DFT results

low-density a-InGaZnO₄ (ρ = 5.24 g/cm³), O atom (bonded to 1 Ga and 2 Zn; 3.33 Å from the defect) at an O vacancy holding one H (charge +1; as H on metal; the missing O was bonded to 2 Ga and 2 Zn; nearest metals Ga at 1.8 Å, Ga at 1.9 Å, Zn at 2.6 Å, Zn at 3.3 Å and Zn at 3.6 Å); r²SCAN (remark: not checked against measurements; a learned potential made the glass; without the cell's charged background, about 0.2 eV higher per unit of positive charge; with the core hole its sign may differ); O 1s XPS binding energy shift (initial-state approximation) referenced to the mean of all O sites in the defect-free film -0.35 eV; O 1s BE shift (initial state only, same atom, defective minus pristine) 0.16 eV
a free-standing (210) film of 4 cation layers cut from brookite (Pbca) TiO2, indexed on a 9.2 × 5.4 × 5.1 Å cell, bare; one-shot HSE06 on r²SCAN+rVV10 orbitals and geometries (remark: this method missed its lab check; the k-mesh can miss a band edge); IE from the bulk valence band edge (two-face mean) 8.21 eV
pristine copper (111) substrate, Cl atom (bonded to Hf) of intact adsorbed HfCl4, θ = 1.14 nm⁻²; r²SCAN+rVV10; d_Cl-Hf 2.33 angstrom; height z (z = 0 at the top heavy atom of the adsorbate-free surface) 3.6 angstrom
dissociative electron capture by gaseous GaFI to give GaF + I⁻; B2GP-PLYP-D3(BJ)//ωB97X-D3(BJ) (remark: not checked against measurements); thermochemical threshold at 0 K -2.11 eV
MgPd₂ [Pnma, orthorhombic], crystal structure from r2SCAN, cell edges b, a, c in order of increasing length; r²SCAN + SOC; v_F (Fermi-surface average) 7.88 ×10⁵ m/s
CH₃C(O)O* dissociation to CH₂C(O)O* + H* at the (110) surface of molybdenum; harmonic transition-state theory on rev-vdW-DF2 (remark: this method missed its lab check on barriers); log10 of the forward rate constant in s⁻¹ at 200 °C 7.0; log10 of the forward rate constant in s⁻¹ at 300 °C 8.0; log10 of the forward rate constant in s⁻¹ at 400 °C 8.7; log10 of the site-normalized backward rate constant in s⁻¹ at unit coverages, 300 °C 5.3
the reaction MoF5(g) + 13/12 Si3H8(g) → MoSi2(s) + 5/4 SiF4(g) + 13/3 H2(g); ωB97M-V with measured sublimation enthalpies and rev-vdW-DF2's formation energy of the solid (remark: this method missed its lab check); heat of reaction at 298 K (ΔH) -9.41 eV
C₂H₂ adsorbed on the fluorinated α-Al₂O₃(0001) surface with a bridging F density of 15.3 nm⁻², coverage 0.73 × 10¹⁴ cm⁻², molecular state; r²SCAN+rVV10 (remark: some Bader basins are ill defined); total Bader charge summed over the adsorbate atoms, net of nuclear charge 0.02 e
La-doped wurtzite Zn₀.₆₇Mg₀.₃₃O with La on 8.33% of cation sites and charge-compensating vacancies on 4.17% of cation sites, zero stress, one Zn₂₆Mg₁₆La₄O₄₈ special quasirandom structure (SQS), single-domain; HSE06 (remark: the same calculation in r2SCAN+rVV10 missed its lab check); piezoelectric strain coefficient d33 16.0 pm/V; piezoelectric strain coefficient d31 -8.1 pm/V; piezoelectric strain coefficient d15 -17.0 pm/V; effective piezoelectric coefficient d33,f of a clamped film along c 7.73 pm/V
Ni⁺ + PF₃ dissociation channel of gaseous Ni(PF₃)⁺; ωB97M-V//ωB97X-D3(BJ) (remark: not checked against measurements; unsure, as CCSD(T) disagrees; the double hybrid and the other functionals disagree); dissociation energy D_0 1.63 eV
gaseous Si(CF3)Cl2⁺, singlet, cation of: dichloro(trifluoromethyl)silicon; ωB97X-D3(BJ); interatomic distance d(Si-C) 1.949 angstrom; central atom–ligand distance d(Si–Cl) 1.941 angstrom; C–Si–Cl angle 119 deg; angle subtended at Si by two Cl atoms 122 deg
amorphous phase of In-Ga-Zn-O with 4:2:3 cation stoichiometry, In atom (bonded to 5 O; to 4 O without the defect; 3.15 Å from the defect) at interstitial H (charge -1; as H on metal; nearest metals In at 1.8 Å, In at 2.2 Å, Zn at 2.4 Å, In at 2.5 Å and In at 3.1 Å); r²SCAN (remark: not checked against measurements; a learned potential made the glass; usually not the lowest form at this charge; without the cell's charged background, about 0.2 eV higher per unit of positive charge; with the core hole its sign may differ); In 1s XPS binding energy shift (initial-state approximation) referenced to the mean of all In sites in the defect-free film -0.16 eV; In 1s BE shift (initial state only, same atom, defective minus pristine) -0.26 eV